DFT results

Formula	Symmetry	Functional	Result
O9 Rb2 Si3 U1	P6_3/m	r²SCAN+U	sizes of spin moments (with spin-orbit coupling, U) 1.60 μB
Bi1 Eu2 S4	Pnma	DFT (r2SCAN)	sizes of spin moments (with spin-orbit coupling, Eu) 6.50 μB; net spin moment (with spin-orbit coupling) 12.95 μB per formula unit
Cs1 O6 Os1 U1	Imma	DFT (r2SCAN)	sizes of spin moments (with spin-orbit coupling, Os) 0.94 μB; net spin moment (with spin-orbit coupling) 0.07 μB per formula unit
Fe1 Hf4 Ni1	I422	DFT (r2SCAN)	sizes of spin moments (with spin-orbit coupling, Fe) 1.28 μB; sizes of spin moments (with spin-orbit coupling, Ni) 0.15 μB